First-principles data

Formula & Space group & Method & Result \\
\hline
Fr2RbCmF6 & Fm-3m & r²SCAN & E$_{hull}$ 13 meV per atom; D$_{calc}$ 6.15 g/cc; M$_{tot}$ 7 μB per formula unit; formation energy E$_f$ calculated with spin–orbit coupling (SOC) -3.397 eV/atom \\
PbPtTeO$_6$ & P$\bar{3}$1c, #163 & r²SCAN & electron density-of-states effective mass 5.4 m0; effective density of states at the conduction band edge at 300 K 3.1e+20 per cm³; energy separation to the next conduction band 0.04 eV; valence-band hole effective mass 2.5 m0; density of states effective mass of holes 5.6 m0; valence-band effective DOS at 300 K 3.3e+20 per cm³ \\